First-principles data

We ran r2SCAN meta-GGA on a neutral C interstitial in Au in Fm-3m (27-atom cell) (remark: doubtful: the k-mesh, or the interpolation on it, may be too coarse) and found that its density of states within about 0.4 eV of the Fermi energy is 0.309 states/eV per atom.

We ran r2SCANh on BaPbTi2O6 in P4mm and found that its calculated bandgap is 3.0 eV.

When a sheet of ZrVSe2Te2 in Pm (1 layer) is calculated with PBE+D3(BJ), the mean nearest-neighbor separation is 2.625 Å, the distance between the outermost atomic planes is 3.476 Å, the length of lattice vector a is 3.646 Å and the lattice parameter b is 6.299 Å.

When Fe3Pd in Fm-3m, cubic is calculated with GGA-PBE, the density of states within about 0.2 eV of the Fermi energy is 0.918 states/eV per atom, the mean Fermi velocity ⟨vF⟩ is 2.557 10⁵ m/s, the spin polarization near the Fermi level is -70.51 % and the maximum atom-resolved spin moment is 2.856 Bohr magnetons.

When Sb_Mo (site 1 of 3) in Mo3S5Se3W in Cm, monoclinic (on 1 of 6 sublattice sites) is calculated with rev-vdW-DF2 (remark: doubtful: it includes the strain energy of another functional's geometry), the energy of substitution is 5.3 eV.

We ran PET-OMAD-S (machine-learned potential) on Al2I3P3Pt4 in P3m1, trigonal and found that its heat of formation is -0.3 eV atom⁻¹.

We ran GGA-PBE on the (010) surface of IrPd2NiGe2 in P21/m (7.5 Å film) and found that its surface energy is 1.4 J/m^2.

In the lab, ZnS (phase not stated) shows an ionisation energy of 7.5 eV (photothreshold). We ran WC on the (10-10) surface of wurtzite ZnS in P63mc (10.0 Å film) and found that its ionization potential is 6.1 eV.